Calculated properties

tetragonal La2Pd5Zn2 (P4/mmm, tetragonal), neutral V_La (16-fold site), 36-atom supercell, elemental reference states
functional: r²SCAN+SOC
remark: doubtful: it includes the strain energy of another functional's geometry
formation enthalpy: 3.60 eV

orthorhombic Ge3Zr(001) surface (Cmcm, orthorhombic), 5.7 Å thick
functional: LDA
remark: doubtful: it includes the strain energy of another functional's geometry
specific surface energy: 1.38 J m-2

YVO3 (Pnma), (001) surface, 5.2 Å film
functional: PET-OMat-S (machine-learned potential)
specific surface energy: 1.34 J m-2

tetragonal Ge2MgSrZn (I-4m2, tetragonal), neutral Ge_Zn, 25-atom supercell, elemental reference states
functional: PBEsol
formation enthalpy: 0.60 eV

rhombohedral Ag6Cu(11-20) surface (R-3, rhombohedral), 11.2 Å thick
functional: HSE06
calculated band gap: 0.00 eV

monoclinic GeSeSnTe (Cc, monoclinic)
functional: PBEsol
lowest q = 0 optical phonon frequency ν_opt (minus sign if imaginary): 41.99 cm^-1

monoclinic AgNi8Y3 (Cm, monoclinic), neutral Y_Ni (site 2 of 4), 36-atom supercell, elemental reference states
functional: r²SCAN+rVV10
formation enthalpy: 2.69 eV

hexagonal Cu3Sn (P63/mmc, hexagonal), Al_Cu, 1 out of 18
functional: HSE06
electronic density of states near the Fermi level (within about 0.4 eV): 0.196 states/eV per atom